Task: estimate the r²SCAN+U result for Ba24Co7O36(CO4) [P-4m2, No. 115].
Answer: formation energy per atom -2.42 eV atom⁻¹

Q: What does r²SCAN+rVV10 give for Cs2La6Te9 [P6_3/mcm, No. 193]?
A: The formation energy per atom is -1.77 eV atom⁻¹.

Task: estimate the r²SCAN result for Be4Al6O12S [I-43m].
Answer: formation energy per atom -2.91 eV atom⁻¹

Task: estimate the r²SCAN result for ScCoGa4Ge [P4/mmm, No. 123].
Answer: formation energy per atom -0.36 eV atom⁻¹